{"compound": "Al6Cu2Pt", "space_group": "P-3m1", "system": "Si_Al defect (next to 1 Cu and 3 Pt), with 4.17% silicon", "method": "PBE", "mean density of states in a window of roughly ±0.4 eV centred on EF [states/eV per atom]": 0.303}
{"compound": "L10 PdPt", "method": "PBE", "remark": "doubtful", "mean density of states in a window of roughly ±0.4 eV centred on EF [states/eV per atom]": 1.566, "enthalpy of mixing ΔH_mix with respect to pure Fm-3m platinum and Fm-3m palladium [meV per atom]": -34.15}
{"compound": "Nb3WS5Te3", "space_group": "Cm", "method": "PBE+D3(BJ)", "remark": "doubtful", "mean density of states in a window of roughly ±0.4 eV centred on EF [states/eV per atom]": 0.579}
{"compound": "TiMoC2", "space_group": "R-3m", "method": "PBE", "mean density of states in a window of roughly ±0.4 eV centred on EF [states/eV per atom]": 0.358}
{"compound": "Al2Hf3N2Zr", "space_group": "P3m1", "system": "Ga_Al defect (next to 6 Al and 6 Hf), with 12.5% gallium", "method": "MS2", "mean density of states in a window of roughly ±0.4 eV centred on EF [states/eV per atom]": 0.330}
{"compound": "hexagonal Ta5Si3", "space_group": "P63/mcm", "system": "neutral N interstitial, 32-atom cell", "method": "PBEsol", "mean density of states in a window of roughly ±0.4 eV centred on EF [states/eV per atom]": 0.484}
{"compound": "TaMoSe4", "space_group": "P-6m2", "method": "optB88-vdW", "mean density of states in a window of roughly ±0.4 eV centred on EF [states/eV per atom]": 0.367}
{"compound": "C5Hf6", "space_group": "C2/m", "system": "B_C defect (site 3 of 3), site fraction 1/15", "method": "optB88-vdW", "mean density of states in a window of roughly ±0.4 eV centred on EF [states/eV per atom]": 0.231}
{"compound": "cobalt aluminide", "space_group": "P213", "system": "Al_Co^{0} defect, 32 atoms per supercell", "method": "r2SCAN", "mean density of states in a window of roughly ±0.4 eV centred on EF [states/eV per atom]": 0.589, "DOS spin polarization near EF [%]": -38.36, "maximum local spin moment [μB]": 1.063}
{"compound": "ReS2TaTe2", "space_group": "Imm2", "method": "PBE", "mean density of states in a window of roughly ±0.4 eV centred on EF [states/eV per atom]": 0.477}
{"compound": "MnFe5Se6", "space_group": "P-3m1", "method": "PBE", "mean density of states in a window of roughly ±0.4 eV centred on EF [states/eV per atom]": 1.024, "DOS spin polarization near EF [%]": -1.63, "maximum local spin moment [μB]": 2.737}
{"compound": "Cr3Si-type triniobium aluminide", "system": "V_Nb^{0} defect, 32 atoms per supercell", "method": "r2SCAN", "mean density of states in a window of roughly ±0.4 eV centred on EF [states/eV per atom]": 1.066}
{"compound": "CoFeNi", "space_group": "I4mm", "method": "r2SCAN", "mean density of states in a window of roughly ±0.4 eV centred on EF [states/eV per atom]": 0.764, "DOS spin polarization near EF [%]": -66.44, "maximum local spin moment [μB]": 2.874}
{"compound": "RhGe", "space_group": "Pnma", "method": "r2SCAN", "mean density of states in a window of roughly ±0.4 eV centred on EF [states/eV per atom]": 0.414}
{"compound": "Ge3Si4Sn", "space_group": "P3m1", "method": "PBE", "mean density of states in a window of roughly ±0.4 eV centred on EF [states/eV per atom]": 0.098}
{"compound": "C2InMgMn6", "space_group": "Fm-3m", "method": "WC", "mean density of states in a window of roughly ±0.4 eV centred on EF [states/eV per atom]": 0.928, "DOS spin polarization near EF [%]": -28.23, "maximum local spin moment [μB]": 1.506}